DD-r²SCANH with spin-orbit coupling predicts that GaCuGeS4 (#82) has a calculated bandgap of 3.0 eV. DFT-r2SCAN predicts that CuYSrSe3 (#63) has a hole effective mass in the heaviest direction of 1.89 m_0, an energy separation to the next band at the valence band maximum of 0.03 eV, a minimum energy separation to the next conduction band for states near the CBM of 0.37 eV, a minimum splitting between the top two valence bands near the VBM of 0.00 eV, an absolute CBM offset between spin channels of 0.00 eV and an abs(Ev↑ − Ev↓) of 0.00 eV. DFT-r2SCAN gives RhTlTe2 (#164) a ρ(300 K) for 8 nm × 8 nm wire from r2SCAN of 97.5 μΩ cm. a learned potential, at 300 K with vibrations, on a structure that the potential relaxed and DFT didn't gives Co3Mn2B4 (#71) a V(300 K) from an ML potential including phonons of 8.87 Å3/atom. rev-vdW-DF2 predicts that LiBrO3·H2O (#8) has a formation energy per atom of -0.8 eV/atom. DFT-r2SCAN predicts that wolframite InTaO4 (P2/c) has a r2SCAN high-frequency relative permittivity of 4.49. DFT-HSE06 predicts that ordered KBr0.5Cl0.5 (#166) has a calculated bandgap of 5.9 eV. DFT-HSE06 predicts that RbAlSe2 (C2/c) has a calculated Eg^dir of 3.71 eV. DFT-r2SCAN gives GaNbRu2 (#139) a formation energy per atom of -0.6 eV/atom. r²SCAN+rVV10 predicts that PbBa2 (#62) has a volume of 44 Å3/atom. DFT-HSE06 gives In4As2Se3 (#1) a calculated Eg^dir of 1.20 eV. r²SCAN+rVV10 predicts that ZnCsAs (#194) has an εs of 12. DFT-PBEsol predicts that Be4AgPd (#216) has a formation energy per atom of -0.2 eV/atom. DFT-PBEsol gives ordered Mg0.5Hg0.5Pd (#123) a phonon-limited resistivity along the most conductive direction at 300 K of 3.64 μΩ cm, a maximum-to-minimum directional resistivity ratio of 1.59, a phonon contribution to the electrical resistivity at 77 K (Ziman formula) of 0.96 μΩ cm, a relative temperature coefficient of the electron-phonon resistivity, d(ln ρ)/dT, at 300 K of 0.35 % per K, an electron mean free time in the Drude model at 300 K of 23.5 fs and a ħω_p (PBEsol) of 6.56 eV. r²SCAN, of the electrons alone, at long wavelengths gives NaLiZnTe2 (P3m1) a n_max − n_min of 0.143 and an index of refraction (n) of 2.459. an independent-particle absorption spectrum (r²SCAN, shifted to HSE06's gap) gives SrCaSi2N4 (I-4) (gap: HSE06, wavelength: 589, thickness: 500) a calculated energy of the absorption threshold above the fundamental gap of 0.24 eV, a polarization anisotropy of the absorption onset of 0.08 eV, an α at λ = 589 nm of 0.00 per μm, a theoretical maximum solar cell efficiency for a film 500 nm thick of 0.0 %, an index of refraction n for 589 nm light of 2.14 and a birefringence at 589 nm of 0.043. DFT-r2SCAN predicts that SnHgBi2F5 (#2) (NSP calculation) has a volume of 21 Å3/atom. DFT-PBEsol gives TaSmC2 (#166) an average linear CTE at 300 K from full quasi-harmonic PBEsol calculations of 7.6 10⁻⁶/K, a fraction of the positive thermal expansion canceled by negative-Grüneisen modes at 300 K (PBEsol) of 0.0 % and an abs(mean αL) (PBEsol, 300 K) of 7.3 10⁻⁶/K. DFT-r2SCAN predicts that PbAuCa2 (#123) has a formation energy per atom of -0.7 eV/atom. r²SCAN+rVV10 gives InAg3Se2I2 (#115) a volume of 31 Å3/atom. DFT-r2SCAN gives C15 MgZn2 (Fd-3m) a net magnetic moment μ of 0.0 μ_B/atom. DFT-HSE06 predicts that In2GaS3 (Cm) has a net magnetic moment μ of 0.0 μ_B/atom. DFT-r2SCAN gives K2O2 (#189) a mass per unit volume of 2.56 g/cm³, a ΔE vs. competing phases of 26 meV per atom and a cohesive energy of 3.00 eV/atom. Experimentally, K2O2 (Cmce) has a density of 2.4 g/cm³. r²SCAN with spin-orbit coupling predicts that AlSe2H (#6) has a Rashba parameter at the conduction band minimum (r2SCAN) of 0.15 eV Å, a single-axis share of the spin texture at the conduction band minimum in r²SCAN of 96 %, an overall weight of one spin axis in the CB-edge spin texture with the r2SCAN meta-GGA of 96 % and a r2SCAN VBM valley splitting of 0.000 meV.